First-principles data

| Formula | Symmetry | System | Method | Remark | ε(0) | experiment |
|---|---|---|---|---|---|---|
| calcium arsenide Ca$_{5}$As$_{8}$ | No. 12 | - | PBEsol | doubtful | 21.1 | - |
| O$_{6}$SbScZn$_{2}$ | No. 146 | +3.6% uniaxial strain along [0001] | PBEsol | - | 21.2 | - |
| RbMgTlF4 | I4mm | +2.4% biaxial strain in the (001) plane | PBEsol | - | 18.2 | - |
| ordered ZnSi$_{0.75}$Ge$_{0.25}$N$_{2}$ | No. 1 | at 6 GPa | r2SCAN | - | 9.1 | - |
| K2LaYO4 | P2/m | +1.12% shear strain between [010] and [001] | r2SCAN | - | 16.1 | - |
| ordered BaSe$_{2.5}$S$_{0.5}$ | No. 5 | - | r2SCAN | doubtful | 10.5 | - |
| CsK4H5 | C2/m | - | r2SCAN | - | 8.5 | - |
| GaN | R3m | +1.6% biaxial strain in the (0001) plane | PBEsol | - | 11.0 | unstrained GaN (P63mc): static permittivity = 8.9 (300 K) |
| BrH$_{4}$ILi$_{2}$O$_{2}$ | No. 25 | - | PBEsol | doubtful: two programs disagree under PBEsol | 11.6 | - |
| K2LaBiSe4 | P2/m | - | PBEsol | - | 22.2 | - |
| HfSn2O6 | P-31m | - | PBEsol | - | 17.4 | - |
| sodium yttrium bismuth oxide Na$_{2}$YBiO$_{4}$ | No. 10 | - | PBEsol | - | 37.7 | - |
| CaH4O2Br2 | C2/m | - | r2SCAN | - | 4.2 | - |
| RbBrF$_{6}$ (rubidium hexafluorobromate(V)) | No. 166 | - | PBEsol | - | 7.8 | - |
| CGa$_{3}$GeN$_{3}$ | No. 6 | at 3 GPa | r2SCAN | - | 10.1 | - |
| BiCs$_{2}$F$_{5}$O | No. 107 | - | PBEsol | - | 7.0 | - |